Computed values

Crystal; Space group; System; Theory; Remark; Result
diamond cubic Si; Fd-3m; N_i-As_Si pair, total magnetic moment 0 μB for q = +2 and 1 μB for q = +1; HISS; "one charge is never the lowest (negative U); the pair isn't bound at some charges; such barriers missed their lab check, and real ones can be far lower"; "classical capture barrier from the configuration-coordinate curves (hole capture at charge +1) 0.08 eV; Marcus capture barrier (hole capture at charge +1) 0.11 eV"
reaction Hf(CH3)2(Cp)* → Hf(CH3)2* + (Cp)* on Si-terminated HfSi(210) (axes b < c < a); -; -; harmonic transition-state theory on r2SCAN+rVV10//rev-vdW-DF2; "the same calculation in rev-vdW-DF2 missed its lab check on barriers; DFT didn't follow the whole path"; "log10 of the forward rate constant in s⁻¹ (200 °C) -2.3; log10 of the forward rate constant in s⁻¹ (300 °C) 0.6; log10 of the forward rate constant in s⁻¹ (400 °C) 2.6; log10 of the backward rate constant in s⁻¹ (300 °C, per site at unit coverages) 8.2"
a-InGaZnO (In:Ga:Zn = 2:1:2); -; "In atom (neighbours O at 2.09, 2.18, 2.20, 2.22 and 2.33 Å; H at 1.81 Å; nearest metal Zn at 2.89 Å; 1.81 Å from the defect) at an O vacancy holding one H (charge +1; as H on metal; the missing O was bonded to 2 In and 1 Ga; nearest metals In at 2.0 Å, Ga at 2.0 Å, In at 2.1 Å, Ga at 3.2 Å and Zn at 3.6 Å)"; r2SCAN; "not checked against measurements; a learned potential made the glass; includes a lasting rearrangement of the glass; without the cell's charged background, about 0.2 eV higher per unit of positive charge; with the core hole its sign may differ"; "initial-state In 1s binding-energy shift (relative to its element's mean in the defect-free film) -0.03 eV; initial-state In 1s binding-energy shift (relative to the same atom without the defect) 0.33 eV"
dissociation step *Ru(CH2CHCHCH2)(CO)3 → *Ru(CO)3 + *CH2CHCHCH2 on O/Ru(0001) with 10.1 O atoms per nm² already on the surface; -; in-plane cell area 1.59 nm²; r2SCAN+rVV10//rev-vdW-DF2; "the same calculation in rev-vdW-DF2 missed its lab check on clean surfaces' barriers; a ligand is bound by another atom than usual; the barrier may be too high, as the path starts above the reactants' lowest state; only an estimate, as no saddle converged"; activation barrier from the adsorbed reactant 1.15 eV
initially bare In0.5Ga0.5As(110), after adsorbing 2.7 Cl per nm²; -; removal of one surface atom as GaCl3(g), 1.46 nm² cell; r2SCAN+rVV10; "not checked against measurements; a rebuilt layer, which a real surface needn't reach; an upper bound; the alloy is an ordered stand-in"; removal energy (at the easiest site found, with any ligands taken from the surface) 3.21 eV
cristobalite-like GeSe2; I-42d; point defect Pd_Ge; r2SCAN+rVV10 with HSE06 band edges; -; "zero phonon line (electron capture at charge 0) 1.46 eV; relaxation energy (electron capture at charge 0) 0.21 eV; mean phonon energy (electron capture at charge 0) 23 meV; lower bound on the Huang Rhys factor (electron capture at charge 0) 9.1; classical barrier to nonradiative capture (electron capture at charge 0) 1.91 eV; emission width at 300 K (electron capture at charge 0) 0.25 eV"
formation of Al(CH3)2* and H* from AlH(CH3)2* on the Al/Co-terminated CoAl(110) slab with CO preadsorbed at a surface density of 6.6 nm⁻²; -; in-plane cell area 0.91 nm²; optB88-vdW//rev-vdW-DF2; "the same calculation in rev-vdW-DF2 missed its lab check on clean surfaces' barriers; only an estimate, as no saddle converged"; "activation barrier from the adsorbed reactant 0.22 eV; reverse activation barrier from the separately adsorbed products 0.59 eV; energy of the transition state relative to the gas-phase reactant -1.74 eV; energy of the transition state less that on the clean surface, both relative to the gas 0.70 eV"
a-InGaZnO (In:Ga:Zn = 2:3:1); -; In atom (bonded to 6 O at 2.07 to 2.36 Å) (the lower in coupling of 2 such), no defects, quench #6; LAK on r2SCAN geometries; "such values missed their lab check, which had only other elements; a learned potential made the glass"; quadrupole coupling C_Q of ¹¹⁵In -234 MHz